First-principles data

Task: estimate the r2SCAN result for a Zn atom (neighbours O at 1.95, 1.99, 2.11 and 2.26 Å; nearest metal Ga at 3.04 Å; 3.37 Å from the defect) at an O vacancy (charge +2; the missing O was bonded to 2 Ga and 2 Zn; nearest metals Ga at 1.8 Å, Ga at 2.0 Å, Zn at 2.1 Å, Zn at 2.6 Å and Zn at 3.4 Å) in amorphous Ga-Zn oxide (Ga:Zn = 1:1) (remark: not checked against measurements; a learned potential made the glass; without the cell's charged background, about 0.2 eV higher per unit of positive charge; with the core hole its sign may differ).
Answer: initial-state Zn 1s core-level binding energy shift relative to the Zn average in the defect-free film 0.82 eV and initial-state Zn 1s core-level binding energy shift relative to the same atom in the defect-free structure 0.51 eV

Task: estimate the r2SCAN result for a Zn atom (bonded to 4 O; 3.55 Å from the defect) at interstitial H (charge -1; as a hydroxyl; nearest metals In at 2.5 Å, In at 2.7 Å, In at 2.8 Å, In at 2.8 Å and In at 3.1 Å) in a-In-Zn-O (cation ratio In:Zn = 1:1) (remark: not checked against measurements; a learned potential made the glass; it may ionize in a larger cell; metals trap two of the electrons, and in HSE06 such forms are almost never as stable as charge +1; without the cell's charged background, about 0.2 eV higher per unit of positive charge; with the core hole its sign may differ).
Answer: initial-state Zn 1s core-level binding energy shift relative to the Zn average in the defect-free film -0.06 eV and initial-state Zn 1s core-level binding energy shift relative to the same atom in the defect-free structure -0.06 eV

Q: What does r2SCAN give for a Zn atom (bonded to 4 O; to 5 O without the defect; 2.38 Å from the defect) at an O vacancy (charge 0; the missing O was bonded to 1 Ga and 3 Zn; nearest metals Zn at 1.4 Å, Ga at 1.7 Å, Zn at 1.9 Å, Zn at 2.4 Å and Zn at 3.4 Å) in amorphous Ga-Zn oxide (Ga:Zn = 1:2) (remark: not checked against measurements; a learned potential made the glass; with the core hole its sign may differ)?
A: The initial-state Zn 1s core-level binding energy shift relative to the Zn average in the defect-free film is 0.07 eV and the initial-state Zn 1s core-level binding energy shift relative to the same atom in the defect-free structure is 0.59 eV.

Q: What does r2SCAN give for a Zn atom (bonded to 4 O; 3.74 Å from the defect) at interstitial H (charge -1; as H on metal; nearest metals Zn at 1.6 Å, Zn at 2.4 Å, Zn at 2.4 Å, Zn at 2.7 Å and Zn at 3.2 Å) in amorphous In-Zn oxide (In:Zn = 1:3) (remark: not checked against measurements; a learned potential made the glass; usually not the lowest form at this charge; includes a lasting rearrangement of the glass; without the cell's charged background, about 0.2 eV higher per unit of positive charge; with the core hole its sign may differ)?
A: The initial-state Zn 1s core-level binding energy shift relative to the Zn average in the defect-free film is -0.19 eV and the initial-state Zn 1s core-level binding energy shift relative to the same atom in the defect-free structure is 0.04 eV.

Task: estimate the r2SCAN result for a Zn atom (bonded to 4 O; to 5 O without the defect; 2.25 Å from the defect) at an O vacancy holding two H (charge +2; as one H on metal and a hydroxyl; the missing O was bonded to 2 In and 2 Zn; nearest metals In at 1.9 Å, Zn at 2.1 Å, Zn at 2.2 Å, In at 2.6 Å and Zn at 3.7 Å) in amorphous In-Ga-Zn oxide (In:Ga:Zn = 5:1:3) (remark: not checked against measurements; a learned potential made the glass; without the cell's charged background, about 0.2 eV higher per unit of positive charge; with the core hole its sign may differ).
Answer: initial-state Zn 1s core-level binding energy shift relative to the Zn average in the defect-free film 0.25 eV and initial-state Zn 1s core-level binding energy shift relative to the same atom in the defect-free structure 0.37 eV

Q: What does r2SCAN give for a Zn atom (bonded to 4 O; 3.31 Å from the defect) at interstitial H (charge -1; as H on metal; nearest metals Zn at 1.6 Å, Ga at 2.6 Å, Zn at 2.7 Å, Zn at 3.0 Å and Ga at 3.0 Å) in amorphous Ga-Zn oxide (Ga:Zn = 1:5) (remark: not checked against measurements; a learned potential made the glass; usually not the lowest form at this charge; includes a lasting rearrangement of the glass; without the cell's charged background, about 0.2 eV higher per unit of positive charge; with the core hole its sign may differ)?
A: The initial-state Zn 1s core-level binding energy shift relative to the Zn average in the defect-free film is 0.17 eV and the initial-state Zn 1s core-level binding energy shift relative to the same atom in the defect-free structure is 0.11 eV.

Task: estimate the r2SCAN result for a Zn atom (bonded to 4 O; 3.79 Å from the defect) at an O vacancy (charge +2; the missing O was bonded to 3 In and 1 Zn; nearest metals In at 2.3 Å, In at 2.3 Å, In at 2.4 Å, Zn at 2.8 Å and Zn at 3.3 Å) in amorphous In-Ga-Zn oxide (In:Ga:Zn = 2:1:3) (remark: not checked against measurements; a learned potential made the glass; without the cell's charged background, about 0.2 eV higher per unit of positive charge; with the core hole its sign may differ).
Answer: initial-state Zn 1s core-level binding energy shift relative to the Zn average in the defect-free film 0.62 eV and initial-state Zn 1s core-level binding energy shift relative to the same atom in the defect-free structure 0.36 eV

Q: What does r2SCAN give for a Zn atom (bonded to 3 O; to 4 O without the defect; 2.59 Å from the defect) at an O vacancy (charge 0; the missing O was bonded to 2 Ga and 1 Zn; nearest metals Ga at 1.6 Å, Ga at 1.7 Å, Zn at 2.6 Å, Ga at 3.0 Å and Ga at 3.3 Å) in amorphous Ga-Zn oxide (Ga:Zn = 5:1) (remark: not checked against measurements; a learned potential made the glass; with the core hole its sign may differ)?
A: The initial-state Zn 1s core-level binding energy shift relative to the Zn average in the defect-free film is 0.89 eV and the initial-state Zn 1s core-level binding energy shift relative to the same atom in the defect-free structure is 0.62 eV.

Q: What does r2SCAN give for a Zn atom (bonded to 4 O; 3.27 Å from the defect) at an O vacancy (charge 0; the missing O was bonded to 1 In and 2 Zn; nearest metals Zn at 1.6 Å, Zn at 1.6 Å, In at 1.9 Å, Zn at 3.3 Å and Zn at 3.4 Å) in a-In-Zn-O (cation ratio In:Zn = 1:2) (remark: not checked against measurements; a learned potential made the glass; with the core hole its sign may differ)?
A: The initial-state Zn 1s core-level binding energy shift relative to the Zn average in the defect-free film is -0.01 eV and the initial-state Zn 1s core-level binding energy shift relative to the same atom in the defect-free structure is 0.05 eV.

Q: What does r2SCAN give for a Zn atom (bonded to 4 O; 3.57 Å from the defect) (the higher in shift of 2 such) at an O vacancy (charge 0; the missing O was bonded to 1 In and 3 Zn; nearest metals Zn at 1.7 Å, Zn at 1.7 Å, Zn at 1.7 Å, In at 2.5 Å and In at 3.4 Å) in a-In-Zn-O (cation ratio In:Zn = 1:5) (remark: not checked against measurements; a learned potential made the glass; with the core hole its sign may differ)?
A: The initial-state Zn 1s core-level binding energy shift relative to the Zn average in the defect-free film is 0.01 eV and the initial-state Zn 1s core-level binding energy shift relative to the same atom in the defect-free structure is 0.04 eV.

Task: estimate the r2SCAN result for a Zn atom (bonded to 4 O; to 3 O without the defect; 2.56 Å from the defect) at interstitial H (charge +1; as a hydroxyl; nearest metals Zn at 2.6 Å, In at 2.6 Å, Ga at 2.6 Å, In at 2.7 Å and Zn at 2.8 Å) in amorphous InGaZnO4 (remark: not checked against measurements; a learned potential made the glass; includes a lasting rearrangement of the glass; without the cell's charged background, about 0.2 eV higher per unit of positive charge; with the core hole its sign may differ).
Answer: initial-state Zn 1s core-level binding energy shift relative to the Zn average in the defect-free film 0.20 eV and initial-state Zn 1s core-level binding energy shift relative to the same atom in the defect-free structure -0.71 eV

Q: What does r2SCAN give for a Zn atom (bonded to 4 O; 3.20 Å from the defect) at an O vacancy (charge +2; the missing O was bonded to 1 Ga and 3 Zn; nearest metals Zn at 2.2 Å, Zn at 2.3 Å, Zn at 2.3 Å, Ga at 2.7 Å and Zn at 3.2 Å) in amorphous phase of In-Ga-Zn-O with 1:1:2 cation stoichiometry (remark: not checked against measurements; a learned potential made the glass; without the cell's charged background, about 0.2 eV higher per unit of positive charge; with the core hole its sign may differ)?
A: The initial-state Zn 1s core-level binding energy shift relative to the Zn average in the defect-free film is 0.35 eV and the initial-state Zn 1s core-level binding energy shift relative to the same atom in the defect-free structure is 0.21 eV.

Task: estimate the r2SCAN result for a Zn atom (bonded to 4 O; to 5 O without the defect; 2.34 Å from the defect) at an O vacancy holding one H (charge +1; as H on metal; the missing O was bonded to 2 In, 1 Ga and 1 Zn; nearest metals Ga at 2.1 Å, In at 2.2 Å, Zn at 2.3 Å, In at 2.9 Å and Ga at 3.5 Å) in amorphous In-Ga-Zn oxide (In:Ga:Zn = 2:3:1) (remark: not checked against measurements; a learned potential made the glass; without the cell's charged background, about 0.2 eV higher per unit of positive charge; with the core hole its sign may differ).
Answer: initial-state Zn 1s core-level binding energy shift relative to the Zn average in the defect-free film 0.01 eV and initial-state Zn 1s core-level binding energy shift relative to the same atom in the defect-free structure 0.46 eV

Task: estimate the r2SCAN result for a Zn atom (bonded to 5 O; to 4 O without the defect; 2.71 Å from the defect) at an O vacancy holding one H (charge -1; as H on metal; the missing O was bonded to 2 In and 2 Zn; nearest metals In at 2.0 Å, Zn at 2.0 Å, In at 2.1 Å, Zn at 2.3 Å and Ga at 3.4 Å) in amorphous phase of In-Ga-Zn-O with 2:1:2 cation stoichiometry (remark: not checked against measurements; a learned potential made the glass; it may ionize in a larger cell; metals trap two of the electrons, and in HSE06 such forms are almost never as stable as charge +1; without the cell's charged background, about 0.2 eV higher per unit of positive charge; with the core hole its sign may differ).
Answer: initial-state Zn 1s core-level binding energy shift relative to the Zn average in the defect-free film 0.24 eV and initial-state Zn 1s core-level binding energy shift relative to the same atom in the defect-free structure 0.10 eV

Q: What does r2SCAN give for a Zn atom (bonded to 4 O; 3.80 Å from the defect) at interstitial H (charge -1; as a hydroxyl; nearest metals Zn at 2.2 Å, Zn at 2.4 Å, Ga at 2.4 Å, Zn at 2.7 Å and Zn at 2.8 Å) in amorphous phase of In-Ga-Zn-O with 1:3:6 cation stoichiometry (remark: not checked against measurements; a learned potential made the glass; metals trap two of the electrons, and in HSE06 such forms are almost never as stable as charge +1; includes a lasting rearrangement of the glass; without the cell's charged background, about 0.2 eV higher per unit of positive charge; with the core hole its sign may differ)?
A: The initial-state Zn 1s core-level binding energy shift relative to the Zn average in the defect-free film is 0.25 eV and the initial-state Zn 1s core-level binding energy shift relative to the same atom in the defect-free structure is -0.01 eV.

Task: estimate the r2SCAN result for a Zn atom (bonded to 5 O; 3.89 Å from the defect) at interstitial H (charge -1; as H on metal; nearest metals In at 1.9 Å, In at 2.2 Å, In at 2.7 Å, In at 2.8 Å and Ga at 2.9 Å) in amorphous phase of In-Ga-Zn-O with 3:2:1 cation stoichiometry (remark: not checked against measurements; a learned potential made the glass; usually not the lowest form at this charge; without the cell's charged background, about 0.2 eV higher per unit of positive charge; with the core hole its sign may differ).
Answer: initial-state Zn 1s core-level binding energy shift relative to the Zn average in the defect-free film -0.21 eV and initial-state Zn 1s core-level binding energy shift relative to the same atom in the defect-free structure -0.38 eV

Q: What does r2SCAN give for a Zn atom (bonded to 4 O; to 5 O without the defect; 2.07 Å from the defect) at an O vacancy with one H 3.4 Å away (charge -1; as H on metal; the missing O was bonded to 1 Ga and 2 Zn; the metals nearest to the vacant site are Zn at 1.6 Å, Zn at 1.7 Å, Zn at 2.1 Å, Zn at 2.2 Å and Zn at 3.3 Å) in amorphous phase of In-Ga-Zn-O with 1:1:4 cation stoichiometry (remark: not checked against measurements; a learned potential made the glass; it may ionize in a larger cell; metals trap two of the electrons, and in HSE06 such forms are almost never as stable as charge +1; includes a lasting rearrangement of the glass; without the cell's charged background, about 0.2 eV higher per unit of positive charge; with the core hole its sign may differ)?
A: The initial-state Zn 1s core-level binding energy shift relative to the Zn average in the defect-free film is 0.28 eV and the initial-state Zn 1s core-level binding energy shift relative to the same atom in the defect-free structure is 0.81 eV.